{"compound": "a-InGaO (In:Ga = 2:1)", "system": "Ga atom (neighbours O at 1.82, 1.86, 1.86 and 1.90 Å; nearest metal Ga at 2.90 Å; 3.57 Å from the defect) at interstitial H (charge +1; as a hydroxyl; nearest metals In at 2.5 Å, Ga at 2.6 Å, In at 2.6 Å, Ga at 2.8 Å and In at 2.8 Å)", "method": "HSE06 on r2SCAN geometries", "remark": "such values missed their lab check; a learned potential made the glass", "NQCC C_Q for Ga-71 [MHz]": 17.4, "quadrupolar asymmetry parameter ηQ": 0.86}
{"compound": "a-InGaO (In:Ga = 1:5)", "system": "Ga atom (bonded to 4 O; 2.62 Å from the defect) at interstitial H (charge +1; as a hydroxyl; nearest metals Ga at 2.5 Å, Ga at 2.6 Å, In at 2.7 Å, Ga at 3.2 Å and Ga at 3.4 Å)", "method": "HSE06 on r2SCAN geometries", "remark": "such values missed their lab check; a learned potential made the glass; includes a lasting rearrangement of the glass", "NQCC C_Q for Ga-71 [MHz]": 17.7}
{"compound": "amorphous Ga-Zn oxide (Ga:Zn = 5:1)", "system": "Ga atom (bonded to 5 O; to 6 O without the defect; 2.43 Å from the defect) at an O vacancy with two H 2.7 and 4.2 Å away (charge +2; as one H on metal and a hydroxyl; the missing O was bonded to 3 Ga; the metals nearest to the vacant site are Ga at 2.0 Å, Ga at 2.1 Å, Ga at 2.4 Å, Ga at 2.8 Å and Ga at 3.4 Å)", "method": "HSE06 on r2SCAN geometries", "remark": "such values missed their lab check; a learned potential made the glass", "NQCC C_Q for Ga-71 [MHz]": 10.0}
{"compound": "amorphous Ga-Zn oxide (Ga:Zn = 1:1)", "system": "Ga atom (bonded to 4 O; 3.78 Å from the defect) at interstitial H (charge +1; as a hydroxyl; nearest metals Ga at 2.4 Å, Ga at 2.4 Å, Zn at 2.5 Å, Zn at 2.6 Å and Zn at 2.9 Å)", "method": "DFT (r2SCAN)", "remark": "such values missed their lab check; a learned potential made the glass", "NQCC C_Q for Ga-71 [MHz]": 11.8, "quadrupolar asymmetry parameter ηQ": 0.43}
{"compound": "a-InGaO (In:Ga = 1:2)", "system": "Ga atom (bonded to 4 O; to 5 O without the defect; 2.70 Å from the defect) at an O vacancy holding two H (charge +2; as one H on metal and a hydroxyl; the missing O was bonded to 2 In and 1 Ga; nearest metals Ga at 1.9 Å, In at 2.3 Å, In at 2.4 Å, In at 3.4 Å and Ga at 3.5 Å)", "method": "HSE06 on r2SCAN geometries", "remark": "such values missed their lab check; a learned potential made the glass; includes a lasting rearrangement of the glass; the sign means little, as η is near 1", "NQCC C_Q for Ga-71 [MHz]": -29.6}
{"compound": "a-GaZnO (Ga:Zn = 2:1)", "system": "Ga atom (bonded to 4 O; 3.20 Å from the defect) at an O vacancy with two H 3.4 and 5.8 Å away (charge +2; as one H on metal and a hydroxyl; the missing O was bonded to 2 Ga and 1 Zn; the metals nearest to the vacant site are Ga at 1.7 Å, Ga at 2.0 Å, Zn at 2.2 Å, Ga at 3.3 Å and Zn at 3.4 Å)", "method": "DFT (r2SCAN)", "remark": "such values missed their lab check; a learned potential made the glass; includes a lasting rearrangement of the glass", "NQCC C_Q for Ga-71 [MHz]": 8.6, "quadrupolar asymmetry parameter ηQ": 0.85}
{"compound": "amorphous Ga-Zn oxide (Ga:Zn = 1:2)", "system": "Ga atom (bonded to 4 O; 3.73 Å from the defect) at an O vacancy holding two H (charge +2; as one H on metal and a hydroxyl; the missing O was bonded to 1 Ga and 3 Zn; nearest metals Zn at 1.7 Å, Zn at 2.0 Å, Zn at 2.9 Å, Ga at 3.0 Å and Zn at 3.1 Å)", "method": "LAK on r2SCAN geometries", "remark": "such values missed their lab check; a learned potential made the glass; includes a lasting rearrangement of the glass", "NQCC C_Q for Ga-71 [MHz]": -13.6}
{"compound": "a-In–Ga–Zn–O with cation ratio In:Ga:Zn = 2:3:1", "system": "Ga atom (bonded to 5 O at 1.84 to 2.06 Å), pristine, quenched model 6", "method": "r2SCAN with semicore states", "remark": "such values missed their lab check; a learned potential made the glass", "NQCC C_Q for Ga-71 [MHz]": -19.2}
{"compound": "a-Ga2O3", "system": "Ga atom (bonded to 4 O; 2.32 Å from the defect) at interstitial H (charge -1; as a hydroxyl; nearest metals Ga at 2.3 Å, Ga at 2.3 Å, Ga at 2.4 Å, Ga at 2.5 Å and Ga at 2.9 Å)", "method": "DFT (r2SCAN)", "remark": "such values missed their lab check; a learned potential made the glass; metals trap two of the electrons; includes a lasting rearrangement of the glass", "NQCC C_Q for Ga-71 [MHz]": -28.1, "quadrupolar asymmetry parameter ηQ": 0.02}
{"compound": "amorphous In-Ga-Zn oxide (In:Ga:Zn = 1:4:1)", "system": "Ga atom (bonded to 4 O at 1.82 to 1.90 Å), defect-free, quenched sample 8", "method": "LAK on r2SCAN geometries", "remark": "such values missed their lab check; a learned potential made the glass", "NQCC C_Q for Ga-71 [MHz]": -17.0}
{"compound": "a-In–Ga–Zn–O with cation ratio In:Ga:Zn = 3:1:1", "system": "Ga atom (bonded to 4 O; 3.82 Å from the defect) (the lower in coupling of 2 such) at interstitial H (charge -1; as a hydroxyl; nearest metals Ga at 2.6 Å, Ga at 2.7 Å, In at 2.7 Å, In at 2.8 Å and In at 3.2 Å)", "method": "HSE06 on r2SCAN geometries", "remark": "such values missed their lab check; a learned potential made the glass; metals trap two of the electrons, and in HSE06 such forms are almost never as stable as charge +1; the sign means little, as η is near 1", "NQCC C_Q for Ga-71 [MHz]": -23.2}
{"compound": "amorphous In-Ga-Zn oxide (In:Ga:Zn = 5:1:6)", "system": "Ga atom (bonded to 4 O; 1.68 Å from the defect) at an O vacancy (charge 0; the missing O was bonded to 2 In and 1 Ga; nearest metals In at 1.6 Å, Ga at 1.7 Å, In at 2.4 Å, Zn at 3.3 Å and In at 3.6 Å)", "method": "LAK on r2SCAN geometries", "remark": "such values missed their lab check; a learned potential made the glass; it may ionize in a larger cell", "NQCC C_Q for Ga-71 [MHz]": 11.4}
{"compound": "a-In–Ga–Zn–O with cation ratio In:Ga:Zn = 1:3:2", "system": "Ga atom (with a share of the trapped electrons; neighbours O at 1.88, 1.91, 2.03 and 2.16 Å; nearest metal Ga at 2.44 Å; 1.58 Å from the defect) at an O vacancy (charge 0; the missing O was bonded to 1 In and 2 Ga; nearest metals Ga at 1.6 Å, Ga at 1.8 Å, In at 2.5 Å, Ga at 3.0 Å and Zn at 3.2 Å)", "method": "DFT (r2SCAN)", "remark": "such values missed their lab check; a learned potential made the glass", "NQCC C_Q for Ga-71 [MHz]": -14.9, "quadrupolar asymmetry parameter ηQ": 0.57}
{"compound": "a-In–Ga–Zn–O with cation ratio In:Ga:Zn = 1:3:6", "system": "Ga atom (bonded to 5 O; 3.46 Å from the defect) at an O vacancy holding one H (charge +1; as H on metal; the missing O was bonded to 4 Zn; nearest metals Zn at 1.8 Å, Zn at 2.1 Å, Zn at 2.7 Å, Zn at 2.8 Å and Ga at 3.5 Å)", "method": "DFT (r2SCAN)", "remark": "such values missed their lab check; a learned potential made the glass", "NQCC C_Q for Ga-71 [MHz]": 8.3, "quadrupolar asymmetry parameter ηQ": 0.78}
{"compound": "a-InGaO (In:Ga = 1:1)", "system": "Ga atom (bonded to 4 O; 3.45 Å from the defect) at two interstitial H from a split H2 (charge 0; as one H on metal and a hydroxyl; the metals nearest to either H are In at 1.8 Å, Ga at 2.3 Å, In at 2.7 Å, In at 2.7 Å and In at 2.8 Å)", "method": "DFT (r2SCAN)", "remark": "such values missed their lab check; a learned potential made the glass", "NQCC C_Q for Ga-71 [MHz]": 15.0, "quadrupolar asymmetry parameter ηQ": 0.37}